DFT results

Compound & Symmetry & Method & NN Si–Si separation [Å] & Nearest-neighbour Pd–Si distance [Å] & Nearest-neighbour La–Pd distance [Å] & Nearest-neighbour Sc–Pd distance [Å] \\
\hline
LaScPd₅Si₂ & P4/mmm, tetragonal & DFT (r2SCAN) & 2.27 & 2.39 & 2.93 & 3.12 \\